DFT results

Crystal & Symmetry & System & Functional & Remark & Result \\
\hline
wurtzite-stannite Cu$_2$MgSiSe$_4$ & - & chromium incorporated on the magnesium sublattice & HSE06 & - & E$_{ZPL}$ (hole capture, initial charge -1) 1.34 eV; Franck–Condon relaxation energy on hole trapping by the -1 charge state 0.17 eV; avg. phonon energy (h⁺ capture at q = -1) 33 meV; Huang–Rhys factor S (lower bound, hole capture, q = -1) 5.1; classical barrier for nonradiative hole capture in charge state -1 2.06 eV; free-to-bound emission peak (radiative hole capture, initial q = -1) 1.17 eV \\
3C-silicon carbide & - & tungsten incorporated on the carbon sublattice & DD-RSH-CAM & - & E$_{ZPL}$ (hole capture, initial charge +1) 1.51 eV; Franck–Condon relaxation energy on hole trapping by the +1 charge state 0.36 eV; avg. phonon energy (h⁺ capture at q = +1) 67 meV; classical barrier for nonradiative hole capture in charge state +1 0.92 eV; free-to-bound emission peak (radiative hole capture, initial q = +1) 1.15 eV; spectral width of the emission at room temperature (h⁺ capture, initial q = +1) 0.39 eV \\
alpha-gallium oxide & R$\bar{3}$c & thulium incorporated on the gallium sublattice & r²SCAN with HSE06 band edges & - & ZPL (e⁻ capture at q = +1) 3.85 eV; d$_{FC}$ (electron capture, initial charge state +1) 1.28 eV; average phonon energy ⟨ħω⟩ for electron trapping at a defect of charge +1 53 meV; lower bound on the Huang–Rhys factor S for electron capture in charge state +1 24.1; classical ΔE$_b$ for nonradiative electron capture at charge +1 1.29 eV; emission peak energy for radiative electron capture in charge state +1 2.57 eV \\
Sr$_3$(BO$_3$)P & P6$_3$/mmc & missing boron atom & r²SCAN with HSE06 band edges & further charges may be stable & E$_{ZPL}$ (hole capture, initial charge -3) 1.62 eV; Franck–Condon relaxation energy on hole trapping by the -3 charge state 0.71 eV; avg. phonon energy (h⁺ capture at q = -3) 37 meV; Huang–Rhys factor S (lower bound, hole capture, q = -3) 19.2; classical barrier for nonradiative hole capture in charge state -3 0.29 eV; free-to-bound emission peak (radiative hole capture, initial q = -3) 0.91 eV \\
AgZnPS$_4$ & Pna2$_1$ & hydrogen at an interstitial site & r²SCAN with HSE06 band edges & further charges may be stable & ZPL (e⁻ capture at q = 0) 1.85 eV; d$_{FC}$ (electron capture, initial charge state 0) 1.49 eV \\
magnesium oxide (MgO) & - & titanium incorporated on the magnesium sublattice & HSE06 & - & ZPL (e⁻ capture at q = +2) 3.53 eV; d$_{FC}$ (electron capture, initial charge state +2) 1.46 eV; average phonon energy ⟨ħω⟩ for electron trapping at a defect of charge +2 84 meV; lower bound on the Huang–Rhys factor S for electron capture in charge state +2 17.5; classical ΔE$_b$ for nonradiative electron capture at charge +2 0.73 eV; emission peak energy for radiative electron capture in charge state +2 2.07 eV \\
AgP15 & P-1 & Ge on P's site, site 2i at 0.37 0.55 0.63 & r²SCAN+rVV10 with HSE06 band edges & - & ZPL (e⁻ capture at q = 0) 0.97 eV; d$_{FC}$ (electron capture, initial charge state 0) 0.10 eV; average phonon energy ⟨ħω⟩ for electron trapping at a defect of charge 0 29 meV; lower bound on the Huang–Rhys factor S for electron capture in charge state 0 3.5; classical ΔE$_b$ for nonradiative electron capture at charge 0 1.81 eV; emission peak energy for radiative electron capture in charge state 0 0.86 eV \\
ZrSe3 & P21/m & As on Se's site, site 2e at 0.61 0.25 0.83 & r²SCAN+rVV10 with HSE06 band edges & - & ZPL (e⁻ capture at q = 0) 0.54 eV; d$_{FC}$ (electron capture, initial charge state 0) 0.22 eV; average phonon energy ⟨ħω⟩ for electron trapping at a defect of charge 0 23 meV; lower bound on the Huang–Rhys factor S for electron capture in charge state 0 9.5; classical ΔE$_b$ for nonradiative electron capture at charge 0 0.11 eV; emission peak energy for radiative electron capture in charge state 0 0.32 eV \\